Crystal & Space group & System & Method & Result \\
\hline
cubic Te (tellurium) & Pm-3m & - & DFT (PBEsol) & density of states N(E) averaged over approximately EF ± 0.2 eV 0.541 states/eV per atom; mean Fermi speed 16.17 10⁵ m/s; elastic constant C44 1.37 GPa \\
trigonal ordered Ge0.5Sn0.5TaC & P3m1 & - & DFT (PBEsol) & density of states N(E) averaged over approximately EF ± 0.2 eV 0.524 states/eV per atom \\
monoclinic V2TaCrC4 & C2/m & in the V2TaMoC4 lattice & DFT (PBE) & density of states N(E) averaged over approximately EF ± 0.2 eV 0.461 states/eV per atom; spin polarization near EF -9.90 %; maximum local spin moment 1.527 μB \\
B33 CuZr & - & - & MS2 & density of states N(E) averaged over approximately EF ± 0.2 eV 0.956 states/eV per atom; mean Fermi speed 2.433 10⁵ m/s \\